an O vacancy with added Cl near the interface of amorphous HfO2 on amorphous InGa3Zn2O8, 0.2 Å into the amorphous HfO2 from interface 1; r2SCAN (remark: one site in one model; shallow levels aren't counted); stable charge across the gap of amorphous InGa3Zn2O8 1 e
Sn_Ga near the a-Al2O3/a-InGa3Zn2O8 interface, 0.7 Å deep in a-InGa3Zn2O8, measured from interface 1; r2SCAN (remark: one site in one model; shallow levels aren't counted); stable charge across the gap of amorphous InGa3Zn2O8 1 e